First-principles data

compound  space group  system  theory  remark  calculated maximum gap around the Fermi energy [eV]  calculated HOMO-LUMO gap [eV]
Al6InN7  Imm2  Mg on the Al site (Mg_Al) (site 2 of 3), x_Mg = 16.7%  PBEsol+SOC  doubtful: the moment doesn't fit the electron count, so bands are partly filled on this k-mesh  1.818  0.000
Al3Ga2In2N7  Cm  Ge on the Al site (Ge_Al) (site 3 of 3), sublattice concentration 1/6  DFT (PBEsol)  -  0.924  0.000